- ZnCu2NiLa in Imm2: r2SCAN mean Bader atomic volume of lanthanum 21.3 Å³, mean Bader atomic volume of nickel 16.2 Å³, mean Bader atomic volume of copper 15.9 Å³, mean Bader atomic volume of zinc 15.4 Å³
- Sn4SrK2 in C2/c: r2SCAN 3p orbital population per K atom (occupied states) 6.0, occupied K 3p band center relative to the Fermi level -15.58 eV, 5s orbital population per Sn atom (occupied states) 1.6, occupied Sn 5s band center relative to the Fermi level -7.05 eV, 5p orbital population per Sn atom (occupied states) 3.0, occupied Sn 5p band center relative to the Fermi level -2.20 eV
- VAgRb2S4 in Fddd: r²SCAN+rVV10 shifted to the HSE06 gap refractive index n_a at 589 nm 2.56, index of refraction along b at a wavelength of 589 nm 2.43, refractive index n_c at 589 nm 2.38
- CuCsF4 in I4/mcm: r2SCAN first-order pressure coefficient of the electronic gap -34.1 meV/GPa, theoretical dE_g/d ln V 0.49 eV, theoretical dE_g^dir/d ln V 0.18 eV, bulk modulus (K) 14.4 GPa
- ZnAu2Ni in Fm-3m: r2SCAN Fermi-level DOS projected onto Ni 3d orbitals (per eV per Ni atom) 0.87, Fermi-level DOS projected onto Au 5d orbitals (per eV per Au atom) 0.087, Fermi-level DOS projected onto Zn 3d orbitals (per eV per Zn atom) 0.008
- Ir4NiMn3 in Pmmm: r2SCAN mean Bader atomic volume of manganese 9.4 Å³, mean Bader atomic volume of nickel 10.2 Å³, mean Bader atomic volume of iridium 17.0 Å³
- γ-TiH in P42/mmc: r2SCAN reflectance at 450 nm 53 %, reflectance at 550 nm 47 %, reflectance at 633 nm 49 %, reflectance at 650 nm 50 %
- BiP2O7 in P21: r2SCAN ρλ product along the least favorable axis 480 ×10⁻¹⁶ Ω m²
- Ni3Sr2Ge2 in Pmma: r2SCAN ε_2 at 0.5 eV excluding the intraband (Drude) term 54, ε_2 at 0.75 eV excluding the intraband (Drude) term 28, ε_2 at 1 eV excluding the intraband (Drude) term 23, ε_2 at 1.25 eV excluding the intraband (Drude) term 27, ε_2 at 1.5 eV excluding the intraband (Drude) term 22, ε_2 at 2 eV excluding the intraband (Drude) term 13
- In3AgSc4 in P4/mmm: r2SCAN Fermi-level DOS projected onto Sc 3d orbitals (per eV per Sc atom) 0.92, Fermi-level DOS projected onto Ag 4d orbitals (per eV per Ag atom) 0.078, Fermi-level DOS projected onto In 5s orbitals (per eV per In atom) 0.026, Fermi-level DOS projected onto In 5p orbitals (per eV per In atom) 0.19
- GaCo2Mg in P4/mmm: r2SCAN ρλ product along the least favorable axis 14.3 ×10⁻¹⁶ Ω m²
- Ta2PbLi2O7 in I4/mmm: r2SCAN splitting of the top two valence bands 0.36 eV